When the point defect Zn_Ga in AlGaPdRu (Pmmm) (site fraction 1/8) is calculated with HSE12, the density of states within about 0.4 eV of the Fermi level is 0.134 states/eV per atom. When WMo (Amm2) is calculated with r²SCAN+SOC, the volume is 15.8 Å³ per atom. When SnGe2Si9 (R3) is calculated with DD-r²SCANH, the calculated widest gap near the Fermi level is 0.932 eV and the calculated gap between filled and empty levels is 0.932 eV. We ran SevenNet-0 (machine-learned potential) on the neutral point defect Sb_Pd in Cu₄PdSb (F-43m) (24-atom simulation cell, with respect to the elemental phases) and found that its defect formation energy is 1.09 eV. When the neutral point defect V_O in ZnLa₃O (Imma) (30-atom simulation cell, with respect to the elemental phases) is calculated with DFT (LDA) (remark: doubtful: it includes the strain energy of another functional's geometry), the defect formation energy is 6.96 eV. We ran hybrid DFT (HSE06) on the point defect S_Cl in K₄HClBr₂ (P2/m) (site fraction 1/4) and found that its substitution energy is 3.29 eV. When the neutral point defect Tlᵢ in BiTlNaCs (R3m) (simulation box of 32 atoms) is calculated with MS0 (remark: doubtful), the net spin moment of the cell is 0.340 μB and the largest spin moment on one atom is 0.025 μB. When RhAsP (P2₁/c) is calculated with WC (remark: doubtful), the mean electron mass is 0.42 electron masses. When the (010) surface of KCsC₂ (Pnma) (thickness t = 14.6 Å) is calculated with hybrid DFT (HSE06), the calculated smallest direct gap is 3.400 eV. When Zn₂IrMg₂ (C2/c) is calculated with PET-OMAD-S (machine-learned potential), the bulk modulus is 91 GPa. When H₂Al₂TeSeO₁₀ (C2) is calculated with SevenNet-0+D3(BJ) (machine-learned potential), the highest zone-centre vibration of the computed cell is 3628 cm⁻¹. We ran r²SCAN+D4 on a neutral Au vacancy in Sr2AuSb (Fm-3m) (32-atom cell) and found that its largest spin moment on one atom is 0.050 μB. We ran HSE06+D3(BJ) on a neutral Zr vacancy in ZrSn2Se6 (P-3m1) (36-atom cell, from the pure elements) (remark: doubtful: it includes the strain energy of another functional's geometry) and found that its defect formation energy is 7.94 eV. When the (110) surface of Mn2CoAl (P4mm) (8.0 Å film) is calculated with DFT (r2SCAN), the surface energy is 1.71 J/m². When a sheet of Ag₂BrI (P6₃mc) (number of layers: 3) is calculated with PBE0@PBE, the calculated smallest direct gap is 2.722 eV. When copper(II) molybdate (Cmcm) is calculated with PET-OMat-S (machine-learned potential), the bulk modulus is 53 GPa. When CuMoO4 (γ, P-1) is measured, the bulk modulus is 68 GPa (third-order Birch-Murnaghan fit, B' = 3.1, high-pressure powder XRD). We ran DFT (r2SCAN) on the point defect In_Mg (site 2 of 4) in ZnMg₇O₈ (R-3m) (doped with 4.76% indium) (remark: doubtful) and found that its net spin moment of the cell is 0.360 μB and its largest spin moment on one atom is 0.130 μB. We ran MS-B86bl on the (100) surface of Ti2Ni2Al (P4/mbm) (6.7 Å film) and found that its work function is 3.77 eV. We ran DFT (r2SCAN) on a neutral Nb vacancy (site 3 of 3) in Nb7Ru (I4/mmm) (32-atom cell) (remark: doubtful: the result may have an error that comes from the set-up or the analysis) and found that its mean outward shift of the defect site's first shell of neighbours is -0.021 Å. We ran hybrid DFT (HSE06) on the point defect Ge_Sb (site 5 of 6) in AlGa₂In₃Sb₆ (Pmm2) (site fraction 1/12) and found that its calculated widest gap near the Fermi level is 0.468 eV and its calculated gap between filled and empty levels is 0.000 eV. We ran DFT (r2SCAN) on the point defect Si_B (site 2 of 2) in GaBP₂ (P3m1) (site fraction 1/8) and found that its substitution energy is 0.43 eV. When Cl substituting for Se (site 1 of 5) in TaW3Se5Te3 (P3m1) (1 in 15) is calculated with r²SCAN+rVV10, the lattice constant a is 3.419 Å, the lattice constant c is 26.83 Å, the mean distance from the doped site to its 3 nearest neighbours is 2.565 Å and the change in volume per atom is -0.759 %. When the point defect Cu_Pd (site 2 of 3) in Pd₄Zr₃ (R-3) (site fraction 1/16) is calculated with DFT-PBEsol, the substitution energy is 1.17 eV. We ran r²SCAN+D3(BJ) on Li₂TeI₆ (R-3) and found that its hole mass (harmonic mean over directions) is 1.308 m_e.